First-principles data

| crystal | system | method | remark | result |
|---|---|---|---|---|
| amorphous indium zinc oxide with an atomic In:Zn ratio of 5:1 | In atom (bonded to 6 O at 2.14 to 2.39 Å), quenched structure 2, no defects | r2SCAN with semicore states | such values missed their lab check, which had only other elements; a learned potential made the glass; the sign means little, as η is near 1 | indium-115 quadrupolar coupling C_Q -136 MHz |
| amorphous HfO₂ with 6.7×10¹⁴ OH/cm² | (1-ethyl-1,4-cyclohexadiene)(ethylbenzene)ruthenium adsorbed, 1.19 nm² supercell | r2SCAN+rVV10 | crowded by its periodic images; one patch of a glass that a learned potential made | dipole moment change per cell upon adsorption (positive end outward = positive) -0.08 e Å; ΔE_ZPE of adsorption 0.04 eV; harmonic adsorption entropy at 250 °C and 1 bar -210 J/(mol K) |